{"compound": "a-In-Zn-O (cation ratio In:Zn = 1:1)", "system": "O atom (bonded to 1 In and 2 Zn at 1.87 to 2.10 Å), defect-free, quenched sample 4", "method": "r2SCAN with semicore states", "remark": "such values missed their lab check; a learned potential made the glass", "¹⁷O quadrupole coupling C_Q (eQV_zz/h) [MHz]": 4.18}
{"compound": "natively oxidized Cu (modeled by Cu2O(100), 5.6 μ-OH/nm²) vs amorphous SiO2 (4.1 OH/nm²)", "system": "initial uptake of tricarbonyl(trimethylenemethane)ruthenium after the inhibitor butanethiol (100 Pa; a layer with a one-molecule gap in each cell wherever it stays), precursor at 10 Pa", "method": "transition-state theory on HSE06-D3(BJ)//r2SCAN+rVV10 (no better than guessing on published processes)", "remark": "r2SCAN+rVV10 missed its lab check on sticking probabilities; first steps on ideal surfaces, not a film's selectivity; one patch of a glass that a learned potential made; the limits are for a further step that takes 1 s or no time; the reference surface relaxed to a lower form; the slab has a lower form; this approach missed its lab check on selectivity; uptake on oxidised Cu may be too low", "lower limit of the base-10 logarithm of the rate of uptake on oxidised Cu relative to that on SiO2 at 250 °C": -34.3, "lower limit of the base-10 logarithm of the rate of uptake on oxidised Cu relative to that on SiO2 at 350 °C": -28.7, "upper limit of the common logarithm of the ratio of the uptake rate on oxidized copper to that on SiO2 at 250 °C": -32.0, "upper limit of the common logarithm of the ratio of the uptake rate on oxidized copper to that on SiO2 at 350 °C": -24.8}
{"compound": "the reaction SiHN(C(CH3)(NCH3))(CH3)* → Me-amd* + SiH* on Rh(111)", "system": "Me-amd: N,N'-dimethylacetamidinate", "method": "harmonic transition-state theory on r2SCAN+rVV10//rev-vdW-DF2", "remark": "the same calculation in rev-vdW-DF2 missed its lab check on barriers; the slab's lower magnetic state isn't used", "log10 of the forward rate constant in s⁻¹ at 200 °C": 10.4, "log10 of the forward rate constant in s⁻¹ at 300 °C": 10.9, "log10 of the forward rate constant in s⁻¹ at 400 °C": 11.2, "lg(k_rev/s⁻¹) at 300 °C, site-normalised, unit coverages": 8.7}
{"compound": "[VO(C3H2O4)(OH)(H2O)2]⁰(aq)", "system": "distorted octahedral, singlet, ligand bound by 2 carboxyl O; ligand, in any protonation state: malonate", "method": "ωB97M-V/SMD//B3LYP-D4 with no outer waters", "net atomic charge of vanadium from intrinsic atomic orbitals [e]": 1.50, "intrinsic atomic orbital charge on the malonate ligand [e]": -1.14, "oxo oxygen partial charge from intrinsic atomic orbital analysis [e]": -0.38, "IAO partial charge of the OH ligand [e]": -0.27, "mean net charge per inner-sphere water molecule in the intrinsic atomic orbital basis [e]": 0.15, "intrinsic atomic orbital (IAO) charge of the most positive hydrogen [e]": 0.446}
{"compound": "magnesium- and antimony-doped TiO2 anatase (1 Mg and 2 Sb in place of titanium in 8 formula units)", "system": "lowest arrangement found, stress-free, space group P2, the ideal anatase cell's axes a ≤ b, single domain at 0 K and fixed strain", "method": "LDA", "remark": "the same calculation in r2SCAN+rVV10 missed its lab check", "mean static dielectric constant ε_0": 23.5, "static dielectric constant along a": 27.1, "b-axis static k value": 27.1, "static permittivity ε_c": 16.3}
{"compound": "pristine α-Al2O3(0001)", "system": "surface Al atom (bonded to 5 O; 1.5 Å below the adsorbate-free surface's top heavy atom; one of 2 alike) beside reacted SiHCl3 (split into Cl2HSi (on Al and O) and Cl (on Al)), coverage 0.73 per nm²", "method": "PBEsol ΔSCF on r2SCAN+rVV10 geometries", "remark": "its lab check passed, but had no case like this; its calibration, in a metal, may not carry over; other products may be lower", "Al 2p3/2 XPS peak position on a binding-energy scale zeroed at the adsorbate-free surface's vacuum level and calibrated with one measured line [eV]": 78.69}
{"compound": "polar Pca2₁ HfO2 with cation-site fractions of 3.12% La and 3.12% Nb", "system": "stress-free, one quasi-random Hf30LaNbO64 cell", "method": "HSE06 on r2SCAN+rVV10 geometries", "remark": "not checked against measurements", "computed bandgap energy (counting any defect levels) [eV]": 4.59}
{"compound": "clean TiN(100) surface", "system": "reaction Mo(NtBu)2(NMe2)2 → Mo(NtBu)2(NMe2)* + NMe2* (Mo(NtBu)2(NMe2)2 = bis(tert-butylimido)bis(dimethylamido)molybdenum) at a full inhibitor layer of 3-hexyne (bound by hexyne → C6H9* + ½ H2; 2.8 per nm²), less one molecule per cell,, 1.78 nm² cell, gas at 10 Pa", "method": "transition-state theory on r2SCAN+rVV10", "remark": "not checked against measurements; from a constrained structure, not a true saddle; with estimated vibrations", "activation energy for reaction out of the adsorbed state from the Arrhenius equation at 250 °C [eV]": 1.39, "log10(ν / s⁻¹) of the reaction out of the adsorbed state at 250 °C": 8.6, "log k (base 10, k in s⁻¹) for the surface reaction from the adsorbed state at 250 °C": -4.9, "log10(r_fwd / s⁻¹) per site at 250 °C, reverse reaction neglected": -11.3}
{"compound": "(111)-oriented polar orthorhombic Hf0.5Zr0.5O2 (space group Pca2_1) between short-circuited nitrogen-terminated MoN(0001) electrodes", "system": "6 cation planes thick, ordered alloy, NiAs-type MoN strained to fit the film, abrupt single-domain model, polarization counted from cubic fluorite", "method": "LDA on r2SCAN+rVV10 geometries", "remark": "not checked against measurements; the electrode is strained by up to 5.4%; an electrode reconstructed", "electric field across the film thickness (negative when opposing the polarisation) [MV/cm]": -1.4}
{"compound": "amorphous InGaZnO4", "system": "nearest metal to an H on metal at an O vacancy holding two H (charge +2)", "method": "HSE06 on r2SCAN geometries", "remark": "such values missed their lab check; a learned potential made the glass; some sites include a lasting rearrangement of the glass", "max abs(C_Q) of ⁷¹Ga for 6 sites with Ga as that atom [MHz]": 23.7, "site-to-site variation (1σ) in the magnitude of the ⁷¹Ga nuclear quadrupole coupling constant C_Q among 6 gallium sites [MHz]": 5.0}
{"compound": "a-Ga-Zn-O (cation ratio Ga:Zn = 1:1)", "system": "O atom (bonded to 2 Ga and 1 Zn at 1.84 to 1.98 Å), defect-free, quenched sample 1", "method": "HSE06 on r2SCAN geometries", "remark": "such values missed their lab check; a learned potential made the glass", "¹⁷O quadrupole coupling C_Q (eQV_zz/h) [MHz]": 5.92}
{"compound": "diamond-cubic Ge", "system": "V_Ge, in its lowest form at each charge", "method": "DD-r2SCAN", "remark": "the spin is unsure", "P_min (q = 0), lowest principal value of the elastic dipole tensor P_ij (P > 0 for expansion) [eV]": -13.7, "intermediate principal elastic dipole component, charge 0 (sign convention: positive = expansive) [eV]": -13.7, "highest principal component of the elastic dipole tensor, P_max (charge state 0, positive for expansion of the host) [eV]": 0.4}